DFT results

solid Zr(C11H23N2)(C5Me5)(Me)2 (C11H23N2 has SMILES CCN=C([N-]C(C)(C)C)C(C)(C)C), molecular crystal, space group P21/c, 4 formula units per primitive cell, an ordered model of a disordered crystal
functional: r2SCAN-D4//rev-vdW-DF2
remark: the same calculation in rev-vdW-DF2 missed its lab check on differences between like compounds
sublimation energy excluding zero-point and thermal contributions: 116.3 kJ/mol
ΔH_subl at 298 K (est., static energy less 2RT): 111.4 kJ/mol
D4 dispersion correction to the static sublimation energy: 81.6 kJ/mol